DFT-r2SCAN gives Li2AgBiBr6 (R3) (+1% biaxial strain in the (0001) plane) a theoretical bandgap of 2.97 eV.
AM05 predicts that GePd5PtSi2 (Amm2) (remark: doubtful: it includes the strain energy of another functional's geometry) has a formation enthalpy of -0.70 eV/atom.
OFR2 predicts that LaCu2GaGe (I4mm) has a cell volume per atom of 17.8 Å3/atom.
DFT-r2SCAN gives tetragonal scheelite BiO4V (I4_1/a) (+3% biaxial strain parallel to (110), zero out-of-plane strain) (remark: without LO-TO splitting) an ω_max(Γ) of 855 cm^-1. Experiment gives unstrained BiO4V (C2/c) a highest zone-centre phonon of 820 cm⁻¹ (powder, symmetric V-O stretching, Raman-active modes only, Raman spectroscopy).
DFT-PBEsol predicts that Pb4S5Zn (I-4m2) (remark: doubtful) has a mean high-frequency relative permittivity of 8.115 and a static refractive index n(0) averaged over directions of 2.849.
DFT-HSE06 gives GaAl3AsSb3 (R3m) a cell volume per atom of 27.6 Å3/atom.
DFT-HSE06 gives C3NbSiTa (P3m1) (in the TaCrSiC3 lattice) (remark: without LO-TO splitting) an ω_max(Γ) of 826 cm^-1.
PET-OMAD-S (machine-learned potential) gives TeV3 (Pm-3n) a longitudinal acoustic velocity (polycrystalline average) of 6.359 km/s, a polycrystalline transverse sound velocity of 3.660 km/s and an elastic Debye temperature θD of 498.0 K.
WC predicts that CSc2 (I4_1/amd) (in the Sc2O lattice) has a N(E) within ~0.2 eV of EF of 0.804 states/eV per atom.
DFT-HSE06 gives HfPt2S4Se2 (P-3m1) (in the HfSn2S4Se2 lattice) a theoretical smallest direct gap of 1.796 eV.
r2SCAN+rVV10 predicts that Bi2O4Pb (R-3m) has a theoretical smallest direct gap of 2.218 eV.
DFT-r2SCAN gives VZr5 (C2/m) (remark: without LO-TO splitting) an ω_max(Γ) of 208 cm^-1.
MACE-MPA-0 (machine-learned potential) predicts that AgInIrZr (F-43m) (in the ZrIrCuIn lattice) has a lowest zone-center optical phonon frequency (negative if imaginary) of 91.02 cm^-1.
PET-OMAD-S (machine-learned potential) gives V3Al4 (Immm) (remark: without LO-TO splitting) an ω_max(Γ) of 447 cm^-1.
MACE-MPA-0 (machine-learned potential) predicts that Al4As4HgS (R3m) has a bulk modulus K of 72 GPa.
HSE06+BSE gives B3 MgSe (biaxially strained by -1.5% in the (001) plane) a BSE refractive index at 589 nm of 2.448. Experimentally, unstrained MgSe (rock salt, Fm-3m) has a refractive index of 2.44 (at 589 nm).